Pb2Ti4O9F2 (C2/m), neutral fluorine vacancy, 34-atom cell, from the pure elements | r2SCAN | energy of formation: 5.20 eV
Ta2Nb4Si5 (C2/c), neutral niobium-on-tantalum antisite, 44-atom cell, from the pure elements | HSE06 (remark: doubtful: it includes the strain energy of another functional's geometry) | energy of formation: -0.20 eV
Hf2PtSi2 (P4/mbm), neutral platinum vacancy, 40-atom cell, from the pure elements | PET-OMAD-S (machine-learned potential) | energy of formation: 3.51 eV
WMoRu5Co (Amm2), neutral tungsten-on-cobalt antisite, 32-atom cell, from the pure elements | r2SCAN | energy of formation: 0.70 eV
Ti8CN4 (R-3m), neutral nitrogen vacancy (site 2 of 2), 26-atom cell, from the pure elements | r2SCAN | energy of formation: 4.67 eV
InGa7Sb8 (Pmm2), neutral gallium-on-antimony antisite (site 2 of 6), 32-atom cell, from the pure elements | PBEsol | energy of formation: 0.95 eV
TiSi4C5 (Imm2), neutral Si-on-Ti antisite, 50-atom cell, from the pure elements | SevenNet-l3i5+D3(BJ) (machine-learned potential) | energy of formation: -0.39 eV
RbFeGaF6 (P312), neutral interstitial oxygen atom, 27-atom cell, from the pure elements | r2SCAN | energy of formation: -1.30 eV
Ga8P3As2Sb3 (P3m1), neutral gallium vacancy (next to 4 P), 48-atom cell, from the pure elements | PBEsol+D3 (remark: doubtful: it includes the strain energy of another functional's geometry) | energy of formation: 4.01 eV
disodium hexafluorozirconate (P-31m), neutral zirconium self-interstitial, 27-atom cell, from the pure elements | GAM (remark: doubtful: it includes the strain energy of another functional's geometry) | energy of formation: 4.77 eV
Be2Zn3S3Se2 (R3m), neutral sulfur vacancy (next to 1 Be and 3 Zn), 40-atom cell, from the pure elements | PBEsol | energy of formation: 3.83 eV
Sr2BiNbO6 (R3), neutral oxygen self-interstitial, 30-atom cell, from the pure elements | PBEsol | energy of formation: 0.39 eV
Pd3Au4Cu (C2/m), neutral copper vacancy, 32-atom cell, from the pure elements | r2SCAN+SOC (remark: doubtful: it includes the strain energy of another functional's geometry) | energy of formation: 1.02 eV
La6RhZn2 (P-62m), neutral Zn vacancy, 27-atom cell, from the pure elements | vdW-DF2 (remark: doubtful: it includes the strain energy of another functional's geometry) | energy of formation: 1.35 eV
Cu5ZnO8 (F-43m), neutral O interstitial, 28-atom cell, from the pure elements | MACE-MPA-0 (machine-learned potential) | energy of formation: 1.23 eV
KNaHgTe2 (I-4m2), neutral potassium vacancy, 25-atom cell, from the pure elements | PBEsol | energy of formation: 2.67 eV